Calculated properties

IrSi (space group Pnma), Ag migration by the vacancy mechanism, on Si's site, paired with a vacancy of Si, axes b < a < c / r²SCAN / Bader charge of Ag in the lowest-energy configuration 0.08 e / m_Ag, lowest-energy state 0 μ_B / defect relaxation volume in the ground state 2.6 Å3 / closest Ag-Si contact in the lowest-energy structure 2.62 Å / closest Ag-Ir contact in the lowest-energy structure 2.63 Å
germanium, substitutional Ag impurity (Ag_Ge), at the measured lattice, charge +1, atom: Ag with 4 Ge at 2.43 to 2.50 Å, part of the defect / r²SCAN (remark: the ground state's spin is unsure) / ground-state partial charge on silver from Bader analysis -0.24 e
TiTaN2 (titanium tantalum nitride) (space group I4_1/amd), interstitial Ag (Ag_i) diffusion, atomically ordered alloy / r²SCAN / Bader charge of Ag in the lowest-energy configuration -0.62 e / m_Ag, lowest-energy state 0 μ_B / defect relaxation volume in the ground state 27.9 Å3 / closest Ag-N contact in the lowest-energy structure 1.98 Å / closest Ag-Ta contact in the lowest-energy structure 2.41 Å / closest Ag-Ti contact in the lowest-energy structure 2.46 Å